DFT results

DFT (r2SCAN) gives Na3Sr3La3O2F16 in P1 (close pair) a pairwise interaction energy ΔE_int (positive = repulsive) of -1.611 eV. DFT (LDA) gives Sr4TiRuO8 in Cmmm a magnetization M of 0.1 μ_B/atom. hybrid DFT (HSE06) predicts that BaAgBiTe3 in P21/m has a formation enthalpy of -0.8 eV atom⁻¹. r²SCAN+D3(BJ) gives monoclinic Bi2 Se1 Te2 in Cm a shear modulus (VRH average) of 15.51 GPa, an E_VRH of 39.33 GPa, an energy relative to the composition-weighted average of Bi₂Te₃ and Bi₂Se₃ in their R3m forms of 11.54 meV per atom and a ν (Hill average) of 0.268. HSEsol gives the (100) surface of monoclinic Se4 V1 Zr1 in P2₁ (film thickness 11.1 Å) a magnetization M of 0.2 μ_B/atom. PET-OMAD-S (machine-learned potential) predicts that the (110) surface of CuIn3 in P21/m (7.1 Å film) (remark: doubtful) has a surface formation energy of 0.6 J/m2. hybrid DFT (HSE06) predicts that a germanium atom occupying a bismuth lattice site (9-fold site) in monoclinic Bi3 Sr2 in C2/m (sublattice concentration 1/15) has a D(E) averaged from about 0.4 eV below to about 0.4 eV above EF of 0.340 states/eV per atom. DFT (r2SCAN) predicts that a tin atom occupying a gallium lattice site in cubic Ga1 Pd1 in P2₁3 (sublattice concentration 1/16) has a D(E) averaged from about 0.4 eV below to about 0.4 eV above EF of 0.235 states/eV per atom. BEEF-vdW predicts that the (10-10) surface of HfCu2Al in P63/mmc (10.8 Å film) (remark: doubtful: it includes the strain energy of another functional's geometry) has a surface formation energy of 2.2 J/m2. hybrid DFT (HSE06) predicts that the (101̄0) surface of hexagonal Ag3 Mg1 Zn3 in P6₃/m (film thickness 13.0 Å) has a theoretical bandgap energy of 0.0 eV. vdW-DF2 gives a potassium atom occupying a barium lattice site (10-fold site) in monoclinic Ba1 Ir1 O3 in C2/c (sublattice concentration 1/6) (remark: doubtful: it includes the strain energy of another functional's geometry) a substitutional energy of 3.0 eV. DFT-PBEsol gives Zn11CdS2Se10 in R3 (far pair) a theoretical widest DOS gap near the Fermi level EF of 1.254 eV and a theoretical energy of the lowest unoccupied state relative to the highest occupied state of 1.254 eV. DFT (r2SCAN) predicts that a platinum atom occupying a germanium lattice site in chalcopyrite-type ZnGeP₂ (sublattice concentration 1/8) has a lattice parameter a of 5.465 Å, a unit cell dimension c of 10.62 Å, an average distance from the dopant site to its 4 nearest neighbors of 2.297 Å and a ΔV/V (per-atom volumes) of -0.408 %. MS-B86bl predicts that the (112̄0) surface of trigonal Al2 In1 P1 Sb2 in P3m1 (film thickness 4.3 Å) has a theoretical bandgap energy of 1.8 eV. hybrid DFT (HSE06) gives the (100) surface of tetragonal Cu1 Fe1 Sb1 in P4/nmm (film thickness 7.7 Å) a D(E) averaged from about 0.2 eV below to about 0.2 eV above EF of 0.190 states/eV per atom, an electron spin polarization in an energy window around EF of 30.58 % and a maximum atom-resolved spin moment of 3.258 μ_B. DFT (r2SCAN) gives the (0001) surface of rhombohedral Al4 Cu2 Fe1 in R3̄m (film thickness 6.6 Å) a workfunction of 4.6 eV. MACE-MPA-0 (machine-learned potential) predicts that neutral molybdenum on the titanium site in rhombohedral C4 Mo1 Ti1 Zr2 in R3m (relative to the pure elements, supercell of 32 atoms) has a formation enthalpy of 1.5 eV. DFT (r2SCAN) gives neutral arsenic on the gallium site (site 1 of 3) in rhombohedral Al4 As3 Ga3 P4 in R3m (cell size N_atoms = 42) a mean outward displacement of first-shell atoms from the defect site of 0.136 Å and a maximum change in position of a host atom of 0.143 Å. DFT (r2SCAN) gives hexagonal C1 Ni3 in P6₃22 a lattice parameter a of 4.541 Å and a unit cell dimension c of 4.279 Å. DFT-PBEsol predicts that the (11-20) surface of In2CoNiSb2 in R3m (6.5 Å film) has a surface formation energy of 0.9 J/m2. hybrid DFT (HSE06) predicts that the (001) surface of scheelite-type TmVO₄ (film thickness 5.5 Å) has a magnetization M of 0.3 μ_B/atom. hybrid DFT (HSE06) predicts that monoclinic Hf3 N7 Nb1 Zr3 in Cm has a D(E) averaged from about 0.4 eV below to about 0.4 eV above EF of 0.271 states/eV per atom. SevenNet-l3i5 (machine-learned potential) gives RbLaTl2Br6 in R3 a formation enthalpy of -1.6 eV atom⁻¹. DFT (r2SCAN) predicts that the (110) surface of orthorhombic C1 O3 Sr1 in Ama2 (film thickness 10.7 Å) has an average nearest-neighbor distance of 1.525 Å, a z_max − z_min of the slab's atomic positions of 9.736 Å and a separation of the closest pair of atoms of 1.262 Å. DFT-PBEsol predicts that the (112̄0) surface of trigonal Al2 As1 Ga2 P3 in P3m1 (film thickness 3.9 Å) has a theoretical Eg^dir of 2.057 eV. As measured, bulk O2 Sn1 (rutile, P42/mnm) has a band gap of 3.7 eV. HISS gives the (001) surface of orthorhombic O2 Sn1 in Pnma (film thickness 11.3 Å) a theoretical bandgap energy of 4.0 eV. DFT (r2SCAN) predicts that monoclinic Ag2 Se1 Te2 in C2/m has a formation enthalpy of 0.0 eV atom⁻¹. GFN1-xTB (tight binding) gives a neutral Si vacancy (next to 4 Ge) in SnSi4CGe4 in I-4m2 (50-atom cell) a D(E) averaged from about 0.4 eV below to about 0.4 eV above EF of 0.142 states/eV per atom. HSE12s predicts that the (101) surface of V5Cr4Zn in P4/mmm (8.6 Å film) has a theoretical bandgap energy of 0.0 eV. AM05 predicts that a neutral Mo-on-Ta antisite in Ta2NbMo3 in P4/mmm (24-atom cell) has a D(E) averaged from about 0.4 eV below to about 0.4 eV above EF of 0.689 states/eV per atom. SevenNet-l3i5 (machine-learned potential) predicts that orthorhombic Ba4 O3 S1 in Cmce has a polycrystalline shear wave velocity of 1.989 km/s and a ΘD (elastic) of 227.5 K. SOGGA predicts that trigonal As1 Ga6 P5 in P31m has an electron band mass of 0.17 m0.